We ran HSE06 ΔSCF on r²SCAN+rVV10 geometries on a Hf atom (in C9H17HfN2O3; bonded to 2 N and 3 C, and to 2 O of the surface) of the adsorbed product of the step O-Hf(C5H5)(NMe2)2* + O3 → O-Hf(NMe2)2(C5H5O3)* (earlier: HfCp(NMe2)3 binds at O-H and loses NMe2 as HNMe2) on hydroxylated monoclinic HfO2(-111), with 2.3 terminal OH and 2.3 bridging OH per nm² (coverage 0.76 per nm²) (remark: its lab check passed, but had no case like this; its calibration, in a metal, may not carry over; the product may have lower forms; less sure for a transition metal in a compound) and found that its E_B(Hf 4f7/2) (adsorbate-free surface E_vac = 0, calibrated to one experimental line) is 20.75 eV.